Crystal, Symmetry, Case, Functional, Result, measured
TiMo7, #123, biaxially strained by -1% in the (001) plane, r²SCAN, lattice constant a 4.404 Å; lattice constant c 6.352 Å; density 9.699 g/cm³; mean distance to the nearest neighbour 2.712 Å; shortest distance from Mo to its first shell of neighbours 2.710 Å; longest distance from Mo to its first shell of neighbours 2.720 Å, -
tetragonal BaO2, I4/mmm, -, PBEsol, lattice constant a 3.773 Å; lattice constant c 6.752 Å; density 5.849 g/cm³; mean distance to the nearest neighbour 1.864 Å, "a = 5.384 Å (CaC2 type, larger face-centred tetragonal cell), density 5.43 g/cm³ (tetragonal)"
HfVO4, #109, -, r²SCAN, lattice constant a 6.635 Å; lattice constant c 6.088 Å; density 7.271 g/cm³; mean distance to the nearest neighbour 1.936 Å, -
Hf2PtSe3Te3, Cm, -1% uniaxial strain along [010], r²SCAN+D3(BJ), lattice constant a 14.58 Å; lattice constant b 3.831 Å; lattice constant c 9.019 Å; density 8.096 g/cm³; mean distance to the nearest neighbour 2.648 Å; shortest distance from Te to its first shell of neighbours 2.691 Å, -